Computed values

We ran rev-vdW-DF2 on the reaction AlH3Cl* + RhCl2* → AlH2Cl* + RhHCl2* on the Al/Rh-terminated RhAl(110) surface (remark: this method missed its lab check; only an estimate, as no saddle converged; further bonds break past the saddle) and found that its activation energy relative to the separately adsorbed reactants is 0.71 eV. When the reaction ScCp2* + AlH(CH3)2Cl* → ScHCp2* + Al(CH3)2Cl* on Al/Sc-terminated Al3Sc(111) is calculated with rev-vdW-DF2 (remark: this method missed its lab check; the saddle is only one stage's, and another may be higher; DFT didn't follow the whole path), the activation energy relative to the separately adsorbed reactants is 0.86 eV. We ran optB88-vdW//rev-vdW-DF2 on Me-amd* + H2O* → HMe-amd* + OH* on the Ru(10-11) surface (HMe-amd: N,N'-dimethylacetamidine, Me-amd: N,N'-dimethylacetamidinate) (remark: the same calculation in rev-vdW-DF2 missed its lab check) and found that its activation energy relative to the separately adsorbed reactants is 0.43 eV. We ran rev-vdW-DF2 on the reaction TiI4* + SiCl3* → TiI3* + SiCl3I* on Si-terminated C54-TiSi2(111) (remark: this method missed its lab check; close to its periodic image, so may depend on the cell's size; only an estimate, as no saddle converged; further bonds break past the saddle) and found that its activation energy relative to the separately adsorbed reactants is 0.58 eV. When the reaction Cu(Me-amd)* + H* → Cu* + HMe-amd* on Cu(111) (HMe-amd: N,N'-dimethylacetamidine, Me-amd: N,N'-dimethylacetamidinate) is calculated with r2SCAN+rVV10//rev-vdW-DF2 (remark: the same calculation in rev-vdW-DF2 missed its lab check; the saddle is only one stage's, and another may be higher; DFT didn't follow the whole path), the activation energy relative to the separately adsorbed reactants is 0.94 eV. We ran r2SCAN+rVV10//rev-vdW-DF2 on the surface reaction Nb(CH3)3Cl2(ads) + SiH3(ads) → Nb(CH3)3Cl(ads) + SiH3Cl(ads) on Si-terminated NbSi2(10-12) (remark: the same calculation in rev-vdW-DF2 missed its lab check; the barrier may be too low, as DFT didn't follow the whole path) and found that its activation energy relative to the separately adsorbed reactants is 1.09 eV. We ran RPBE//rev-vdW-DF2 on the reaction AlH3Br* + TiBr3* → TiHBr3* + AlH2Br* on Al-terminated γ-TiAl(110) (remark: a bond is so stretched that an adsorbate may be little more than its pieces; may include the slab's own magnetism; further bonds break past the saddle) and found that its activation energy relative to the separately adsorbed reactants is 0.27 eV. When the formation of Al(CH3CH(CH2)CH3)3Cl* and Ta(CH3)3Cl* from Al(CH3CH(CH2)CH3)3* and Ta(CH3)3Cl2* on the Al termination of Al3Ta(110) is calculated with rev-vdW-DF2 (remark: this method missed its lab check; an adsorbed state has a lower form, perhaps behind a barrier; a lower minimum lies just before the saddle; the top lies below the separated reactants or products), the activation energy relative to the separately adsorbed reactants is -0.37 eV.